Simulation summary

crystal  symmetry  system  functional  remark  result
half-Heusler MgPtSb  -  DFT-r2SCAN optimised crystal structure  LAK  -  ballistic conductance per area (across the (001) plane) 0.650 ×10¹⁵ S/m²; ballistic conductance per area (across the (110) plane) 0.635 ×10¹⁵ S/m²; ballistic conductance per area (across the (111) plane) 0.666 ×10¹⁵ S/m²
stannite Cu₂HgSnTe₄  -  DFT-r2SCAN optimised crystal structure  r2SCAN+SOC  without dispersion, so weakly bound layers or chains may lie too far apart; its Fermi surface is small, so slight doping could change this greatly; it has a gap, or nearly one, in some functional, so may be no metal  ballistic conductance per area (across the (001) plane) 0.0151 ×10¹⁵ S/m²; ballistic conductance per area (across the (100) plane) 0.0156 ×10¹⁵ S/m²; ballistic conductance per area (across the (110) plane) 0.0165 ×10¹⁵ S/m²; ballistic conductance per area (across the (101) plane) 0.0167 ×10¹⁵ S/m²; ballistic conductance per area (across the (111) plane) 0.0172 ×10¹⁵ S/m²
CrSi2-type HfSn₂  -  DFT-r2SCAN optimised crystal structure  r²SCAN  -  ballistic conductance per area (across the (0001) plane) 0.410 ×10¹⁵ S/m²; ballistic conductance per area (across the (10-10) plane) 0.482 ×10¹⁵ S/m²; ballistic conductance per area (across the (11-20) plane) 0.484 ×10¹⁵ S/m²; ballistic conductance per area (across the (10-11) plane) 0.464 ×10¹⁵ S/m²
LuPdAl  #189  -  TASK  not checked against measurements; the lattice has imaginary phonons at 295 K in one or more functionals  ballistic conductance per area (across the (0001) plane) 0.756 ×10¹⁵ S/m²; ballistic conductance per area (across the (10-10) plane) 0.463 ×10¹⁵ S/m²; ballistic conductance per area (across the (11-20) plane) 0.472 ×10¹⁵ S/m²; ballistic conductance per area (across the (10-11) plane) 0.759 ×10¹⁵ S/m²; ballistic conductance per area (mean over all planes) 0.631 ×10¹⁵ S/m²
YGe3  Cmcm  r2SCAN structure, axes c < a < b  r2SCAN+SOC  -  ballistic conductance per area (across the (001) plane) 0.561 ×10¹⁵ S/m²; ballistic conductance per area (across the (100) plane) 0.543 ×10¹⁵ S/m²; ballistic conductance per area (across the (010) plane) 0.225 ×10¹⁵ S/m²; ballistic conductance per area (across the (110) plane) 0.537 ×10¹⁵ S/m²; ballistic conductance per area (across the (101) plane) 0.522 ×10¹⁵ S/m²; ballistic conductance per area (across the (011) plane) 0.554 ×10¹⁵ S/m²
LaCuGe₂  #63  geometry optimized at the r²SCAN level, axis convention c < a < b  GGA-PBEsol  -  ballistic conductance per area (across the (001) plane) 0.324 ×10¹⁵ S/m²; ballistic conductance per area (across the (100) plane) 0.332 ×10¹⁵ S/m²; ballistic conductance per area (across the (010) plane) 0.231 ×10¹⁵ S/m²; ballistic conductance per area (across the (110) plane) 0.331 ×10¹⁵ S/m²; ballistic conductance per area (across the (101) plane) 0.306 ×10¹⁵ S/m²; ballistic conductance per area (across the (011) plane) 0.325 ×10¹⁵ S/m²
ScNiGe  #62  r²SCAN geometry, b < a < c setting  r²SCAN  -  ballistic conductance per area (across the (001) plane) 0.304 ×10¹⁵ S/m²; ballistic conductance per area (across the (100) plane) 0.405 ×10¹⁵ S/m²; ballistic conductance per area (across the (010) plane) 0.612 ×10¹⁵ S/m²; ballistic conductance per area (across the (110) plane) 0.551 ×10¹⁵ S/m²; ballistic conductance per area (across the (101) plane) 0.374 ×10¹⁵ S/m²; ballistic conductance per area (across the (011) plane) 0.556 ×10¹⁵ S/m²
RhZn  Pm-3m  r2SCAN structure  HSE  -  ballistic conductance per area (across the (001) plane) 1.06 ×10¹⁵ S/m²; ballistic conductance per area (across the (110) plane) 1.01 ×10¹⁵ S/m²; ballistic conductance per area (across the (111) plane) 1.01 ×10¹⁵ S/m²
NbIr  #51  -  GGA-PBEsol  not checked against measurements; the lattice has imaginary phonons at 295 K in one or more functionals  ballistic conductance per area (across the (111) plane) 1.02 ×10¹⁵ S/m²; ballistic conductance per area (mean over all planes) 0.926 ×10¹⁵ S/m²
ZrCuSiP  #129  DFT-r2SCAN optimised crystal structure  r2SCAN+SOC  -  ballistic conductance per area (across the (001) plane) 0.151 ×10¹⁵ S/m²; ballistic conductance per area (across the (100) plane) 0.277 ×10¹⁵ S/m²; ballistic conductance per area (across the (110) plane) 0.244 ×10¹⁵ S/m²; ballistic conductance per area (across the (101) plane) 0.267 ×10¹⁵ S/m²; ballistic conductance per area (across the (111) plane) 0.241 ×10¹⁵ S/m²
Pt₅ZnP  #123  DFT-r2SCAN optimised crystal structure  HSE  -  ballistic conductance per area (across the (001) plane) 0.462 ×10¹⁵ S/m²; ballistic conductance per area (across the (100) plane) 0.477 ×10¹⁵ S/m²; ballistic conductance per area (across the (110) plane) 0.481 ×10¹⁵ S/m²; ballistic conductance per area (across the (101) plane) 0.482 ×10¹⁵ S/m²; ballistic conductance per area (across the (111) plane) 0.485 ×10¹⁵ S/m²
Pt2Mo-type VNi₂  #71  -  r²SCAN  not checked against measurements  ballistic conductance per area (across the (111) plane) 1.33 ×10¹⁵ S/m²; ballistic conductance per area (mean over all planes) 1.10 ×10¹⁵ S/m²
Cu  Fm-3m  -  GGA-PBEsol  not checked against measurements  ballistic conductance per area (across the (001) plane) 1.12 ×10¹⁵ S/m²; ballistic conductance per area (across the (110) plane) 1.18 ×10¹⁵ S/m²; ballistic conductance per area (across the (111) plane) 1.12 ×10¹⁵ S/m²; ballistic conductance per area (mean over all planes) 1.15 ×10¹⁵ S/m²
BaZnGe  #194  DFT-r2SCAN optimised crystal structure  LAK  -  ballistic conductance per area (across the (0001) plane) 0.0579 ×10¹⁵ S/m²; ballistic conductance per area (across the (10-10) plane) 0.103 ×10¹⁵ S/m²; ballistic conductance per area (across the (11-20) plane) 0.103 ×10¹⁵ S/m²; ballistic conductance per area (across the (10-11) plane) 0.0990 ×10¹⁵ S/m²
LaNiZn  #189  DFT-r2SCAN optimised crystal structure  r2SCAN+SOC  -  ballistic conductance per area (across the (0001) plane) 0.605 ×10¹⁵ S/m²; ballistic conductance per area (across the (10-10) plane) 0.400 ×10¹⁵ S/m²; ballistic conductance per area (across the (11-20) plane) 0.400 ×10¹⁵ S/m²; ballistic conductance per area (across the (10-11) plane) 0.582 ×10¹⁵ S/m²
Zr₅Pb₃  #193  DFT-r2SCAN optimised crystal structure  HSE  -  ballistic conductance per area (across the (0001) plane) 0.298 ×10¹⁵ S/m²; ballistic conductance per area (across the (10-10) plane) 0.209 ×10¹⁵ S/m²; ballistic conductance per area (across the (11-20) plane) 0.213 ×10¹⁵ S/m²; ballistic conductance per area (across the (10-11) plane) 0.278 ×10¹⁵ S/m²
Rh₂Sb  #62  r²SCAN geometry, b < a < c setting  r2SCAN+SOC  -  ballistic conductance per area (across the (001) plane) 0.358 ×10¹⁵ S/m²; ballistic conductance per area (across the (100) plane) 0.261 ×10¹⁵ S/m²; ballistic conductance per area (across the (010) plane) 0.323 ×10¹⁵ S/m²; ballistic conductance per area (across the (110) plane) 0.313 ×10¹⁵ S/m²; ballistic conductance per area (across the (101) plane) 0.324 ×10¹⁵ S/m²; ballistic conductance per area (across the (011) plane) 0.345 ×10¹⁵ S/m²
lithium-intercalated graphite (LiC₆)  -  -  TASK  not checked against measurements  ballistic conductance per area (across the (0001) plane) 0.278 ×10¹⁵ S/m²; ballistic conductance per area (across the (10-10) plane) 0.733 ×10¹⁵ S/m²; ballistic conductance per area (across the (11-20) plane) 0.717 ×10¹⁵ S/m²; ballistic conductance per area (across the (10-11) plane) 0.547 ×10¹⁵ S/m²; ballistic conductance per area (mean over all planes) 0.600 ×10¹⁵ S/m²
bcc Li  -  DFT-r2SCAN optimised crystal structure  GGA-PBEsol  -  ballistic conductance per area (across the (001) plane) 0.775 ×10¹⁵ S/m²; ballistic conductance per area (across the (110) plane) 0.769 ×10¹⁵ S/m²; ballistic conductance per area (across the (111) plane) 0.794 ×10¹⁵ S/m²
AlB2-type NbB₂  -  -  TASK  not checked against measurements  ballistic conductance per area (across the (0001) plane) 1.26 ×10¹⁵ S/m²; ballistic conductance per area (across the (10-10) plane) 1.21 ×10¹⁵ S/m²; ballistic conductance per area (across the (11-20) plane) 1.22 ×10¹⁵ S/m²; ballistic conductance per area (across the (10-11) plane) 1.22 ×10¹⁵ S/m²; ballistic conductance per area (mean over all planes) 1.23 ×10¹⁵ S/m²
LuNi₂Si₂  #139  DFT-r2SCAN optimised crystal structure  r²SCAN  -  ballistic conductance per area (across the (001) plane) 0.880 ×10¹⁵ S/m²; ballistic conductance per area (across the (100) plane) 0.701 ×10¹⁵ S/m²; ballistic conductance per area (across the (110) plane) 0.666 ×10¹⁵ S/m²; ballistic conductance per area (across the (101) plane) 0.745 ×10¹⁵ S/m²; ballistic conductance per area (across the (111) plane) 0.696 ×10¹⁵ S/m²
YPd₂Si₂  #139  -  RPBE  not checked against measurements  ballistic conductance per area (across the (001) plane) 0.807 ×10¹⁵ S/m²; ballistic conductance per area (across the (100) plane) 0.548 ×10¹⁵ S/m²; ballistic conductance per area (across the (110) plane) 0.532 ×10¹⁵ S/m²; ballistic conductance per area (across the (101) plane) 0.610 ×10¹⁵ S/m²; ballistic conductance per area (across the (111) plane) 0.559 ×10¹⁵ S/m²; ballistic conductance per area (mean over all planes) 0.652 ×10¹⁵ S/m²
Cu₂SnTe₃  #44  at the r2SCAN equilibrium geometry, lattice constants ordered a < c < b  r²SCAN  without dispersion, so weakly bound layers or chains may lie too far apart; its Fermi surface is small, so slight doping could change this greatly; it has a gap, or nearly one, in some functional, so may be no metal  ballistic conductance per area (across the (111) plane) 0.0354 ×10¹⁵ S/m²
CrB-type ScSi  -  -  LAK  not checked against measurements  ballistic conductance per area (across the (001) plane) 0.818 ×10¹⁵ S/m²; ballistic conductance per area (across the (100) plane) 0.260 ×10¹⁵ S/m²; ballistic conductance per area (across the (010) plane) 0.327 ×10¹⁵ S/m²; ballistic conductance per area (across the (110) plane) 0.278 ×10¹⁵ S/m²; ballistic conductance per area (across the (101) plane) 0.630 ×10¹⁵ S/m²; ballistic conductance per area (across the (011) plane) 0.772 ×10¹⁵ S/m²
Ca5Si3  I4/mcm  r2SCAN structure  LAK  the structure isn't fully relaxed; its Fermi surface is small, so slight doping could change this greatly  ballistic conductance per area (across the (001) plane) 0.0293 ×10¹⁵ S/m²; ballistic conductance per area (across the (100) plane) 0.0320 ×10¹⁵ S/m²; ballistic conductance per area (across the (110) plane) 0.0322 ×10¹⁵ S/m²; ballistic conductance per area (across the (101) plane) 0.0320 ×10¹⁵ S/m²; ballistic conductance per area (across the (111) plane) 0.0322 ×10¹⁵ S/m²
La₂B₃Cl  #187  DFT-r2SCAN optimised crystal structure  r²SCAN  -  ballistic conductance per area (across the (0001) plane) 0.196 ×10¹⁵ S/m²; ballistic conductance per area (across the (10-10) plane) 0.165 ×10¹⁵ S/m²; ballistic conductance per area (across the (11-20) plane) 0.165 ×10¹⁵ S/m²; ballistic conductance per area (across the (10-11) plane) 0.187 ×10¹⁵ S/m²
V3CP  Cmcm  r2SCAN structure, axes a < c < b  GGA-PBEsol  -  ballistic conductance per area (across the (001) plane) 0.765 ×10¹⁵ S/m²; ballistic conductance per area (across the (100) plane) 0.698 ×10¹⁵ S/m²; ballistic conductance per area (across the (010) plane) 0.469 ×10¹⁵ S/m²; ballistic conductance per area (across the (110) plane) 0.676 ×10¹⁵ S/m²; ballistic conductance per area (across the (101) plane) 0.730 ×10¹⁵ S/m²; ballistic conductance per area (across the (011) plane) 0.684 ×10¹⁵ S/m²
NbS  P-6m2  r2SCAN structure  HSE  -  ballistic conductance per area (across the (0001) plane) 1.07 ×10¹⁵ S/m²; ballistic conductance per area (across the (10-10) plane) 0.836 ×10¹⁵ S/m²; ballistic conductance per area (across the (11-20) plane) 0.840 ×10¹⁵ S/m²; ballistic conductance per area (across the (10-11) plane) 0.953 ×10¹⁵ S/m²
B2 IrAl  -  -  GGA-PBEsol  not checked against measurements  ballistic conductance per area (across the (001) plane) 0.342 ×10¹⁵ S/m²; ballistic conductance per area (across the (110) plane) 0.323 ×10¹⁵ S/m²; ballistic conductance per area (across the (111) plane) 0.326 ×10¹⁵ S/m²; ballistic conductance per area (mean over all planes) 0.328 ×10¹⁵ S/m²
LiTl  Pm-3m  r2SCAN structure  r²SCAN  -  ballistic conductance per area (across the (001) plane) 0.779 ×10¹⁵ S/m²; ballistic conductance per area (across the (110) plane) 0.872 ×10¹⁵ S/m²; ballistic conductance per area (across the (111) plane) 0.931 ×10¹⁵ S/m²
orthorhombic Cu₃Ge  -  at the r2SCAN equilibrium geometry, lattice constants ordered a < c < b  r²SCAN  -  ballistic conductance per area (across the (111) plane) 0.794 ×10¹⁵ S/m²
Ta₂Si  #140  DFT-r2SCAN optimised crystal structure  GGA-PBEsol  -  ballistic conductance per area (across the (001) plane) 0.472 ×10¹⁵ S/m²; ballistic conductance per area (across the (100) plane) 0.393 ×10¹⁵ S/m²; ballistic conductance per area (across the (110) plane) 0.393 ×10¹⁵ S/m²; ballistic conductance per area (across the (101) plane) 0.448 ×10¹⁵ S/m²; ballistic conductance per area (across the (111) plane) 0.446 ×10¹⁵ S/m²